{"compound": "amorphous SiO2 slab bearing 4.1 OH per square nanometer of surface", "system": "band of the Si-O stretch of OH bonded to Si (mixed with the motion of the slab's own bonds; bend of OH bonded to Si; the lower in wavenumber of 2 such; one mode per cell) at the reacting site after the step O-H* + SiH3(NiPr2) → O-SiH3* + HNiPr2, 1.5 nm² surface cell", "method": "rev-vdW-DF2", "remark": "not checked against measurements; one small patch, and a learned potential made the glass; the product may have lower forms", "out-of-plane IR intensity per cell [km/mol]": 2.9}
{"compound": "H/Si(100)-(2×1) at 1 ML coverage (one H on each dimerized Si)", "system": "band of the wag of CH2 bonded to C and Si (mixed with the rock of CH3 bonded to C; one mode per cell) at the reacting site after the step Si-H* + Si(nPr)Cl3 → Si-Si(nPr)Cl2* + HCl, 1.2 nm² surface cell", "method": "rev-vdW-DF2", "remark": "not checked against measurements; the product may have lower forms", "out-of-plane IR intensity per cell [km/mol]": 0.8}
{"compound": "NH2/NH-terminated β-Si3N4(0001) (6.0 NH2 nm⁻², 6.0 NH nm⁻²)", "system": "band of the antisymmetric N-H stretch of weakly hydrogen-bonded NH2 bonded to Si (4 modes per cell) at the reacting site before the step N-MoF5* + N2H4 → N-MoF4(NHNH2)* + HF (earlier: MoF6 binds at N-H and loses F as HF; one surface proton had also moved), 1.5 nm² surface cell", "method": "r2SCAN+rVV10", "remark": "not checked against measurements", "out-of-plane IR intensity per cell [km/mol]": 13}
{"compound": "hydroxylated α-Al2O3(0001) with a bridging OH density of 15.3 nm⁻²", "system": "band of the symmetric Si-C stretch of CH3 bonded to Si (mixed with the skeletal bend at Si bonded to two C, N and O; one mode per cell) at the reacting site after the step O-H* + SiMe2(NMe2)2 → O-SiMe2(NMe2)* + HNMe2, 1.4 nm² surface cell", "method": "DFT-PBEsol", "remark": "not checked against measurements; the product may have lower forms; rough, from few k-points", "IR band intensity per simulation cell (sum over both field directions parallel to the surface) [km/mol]": 120}
{"compound": "(-111) facet of monoclinic HfO2 hydroxylated to 2.3 terminal and 2.3 bridging OH sites per nm²", "system": "band of the Hf-O stretch of OH bonded to two Hf (mixed with the skeletal bend at Hf bonded to three Cl and three O; one mode per cell) at the reacting site before the step O-HfCl3* + H2O → O-HfCl2(OH)* + HCl (earlier: HfCl4 binds at O-H and loses Cl as HCl), 1.3 nm² surface cell", "method": "DFT-PBEsol", "remark": "not checked against measurements; less sure, as it couples to atoms that were held", "out-of-plane IR intensity per cell [km/mol]": 1.9}